crystal	system	method	remark	result
the gas-phase ligand exchange Ta(CH3)3Cl2 + GeH4 → TaH(CH3)2Cl2 + GeH3CH3	-	PW6B95-D3(BJ)//ωB97X-D3(BJ)	not checked against measurements	activation enthalpy at 298 K (from separated reactants, singlet path) 133.7 kJ/mol
exchange reaction Ta(CH3)3Cl2(g) + GeH4(g) → TaH(CH3)3Cl(g) + GeH3Cl(g)	-	PBE0-D3(BJ)//ωB97X-D3(BJ)	not checked against measurements	activation enthalpy at 298 K (from separated reactants, singlet path) 121.9 kJ/mol
exchange reaction Sn(CH3)4(g) + SiH2Cl2(g) → Sn(CH3)3Cl(g) + SiH2ClCH3(g)	-	ωB97M-V//ωB97X-D3(BJ)	not checked against measurements; part of the path wasn't followed, so the barrier may be higher	activation enthalpy at 298 K (from separated reactants, singlet path) 144.0 kJ/mol
gas-phase reaction MoH2Cp2 + Si(NH2)(OSiH3)3 → MoH(NHSi(OSiH3)3)Cp2 + H2	second reactant: a molecular model of an amino group on oxide; surface modeled: silicon oxynitride	PW6B95-D3(BJ)//ωB97X-D3(BJ)	not checked against measurements	activation enthalpy at 298 K (from separated reactants, singlet path) 222.7 kJ/mol
the gas-phase protolysis Ga(CH3)(NH2)2 + NH3 → Ga(NH2)3 + CH4	-	CCSD(T)//ωB97X-D3(BJ)	the same calculation in ωB97M-V missed its lab check on activation energies; its basis overbinds saddles with such heavy atoms, so the barrier is probably too low	activation enthalpy at 298 K (from separated reactants, singlet path) 109.8 kJ/mol
gas-phase oxygen transfer Rh(hfac)(CO)2 + N2O → RhO(hfac)(CO)2 + N2	hfac: hexafluoroacetylacetonate	r2SCAN-D4//ωB97X-D3(BJ)	the same calculation in ωB97M-V missed its lab check on activation energies; a far lower saddle may exist	activation enthalpy at 298 K (from separated reactants, triplet path) 200.7 kJ/mol
gas-phase abstraction from the aluminum complex Al(N(CH3)2)3 by NH2, yielding Al(CH3NCH2)(N(CH3)2)2 and NH3	-	PBE0-D3(BJ)//ωB97X-D3(BJ)	the same calculation in ωB97M-V missed its lab check on activation energies; the saddle lies below the separated products	activation enthalpy at 298 K (from separated reactants, doublet path) -122.3 kJ/mol
gas-phase ligand exchange PtH(MeCp)(CH3)2 + BH3 → PtH2(MeCp)(CH3) + BH2CH3	-	PBE0-D3(BJ)//ωB97X-D3(BJ)	not checked against measurements; a lower saddle may exist	activation enthalpy at 298 K (from separated reactants, singlet path) 53.4 kJ/mol
exchange reaction SiHCl3(g) + SiF4(g) → SiCl3F(g) + SiHF3(g)	-	PW6B95-D3(BJ)//ωB97X-D3(BJ)	not checked against measurements	activation enthalpy at 298 K (from separated reactants, singlet path) 178.8 kJ/mol
the gas-phase protolysis SiF3I + HI → SiF2I2 + HF	-	r2SCAN-D4//ωB97X-D3(BJ)	the same calculation in ωB97M-V missed its lab check on activation energies	activation enthalpy at 298 K (from separated reactants, singlet path) 163.1 kJ/mol
protolysis MoO2I2 + HN(CH3)2 → MoO2(N(CH3)2)I + HI (gas phase)	-	r2SCAN-D4//ωB97X-D3(BJ)	the same calculation in ωB97M-V missed its lab check on activation energies	activation enthalpy at 298 K (from separated reactants, singlet path) 12.8 kJ/mol
vapor-phase ligand-exchange reaction of V(N(CH3)2)4 with SiH2Cl2 to V(N(CH3)2)3Cl + SiH2ClN(CH3)2	-	r2SCAN-D4//ωB97X-D3(BJ)	not checked against measurements; part of the path wasn't followed, so the barrier may be higher	activation enthalpy at 298 K (from separated reactants, doublet path) 25.3 kJ/mol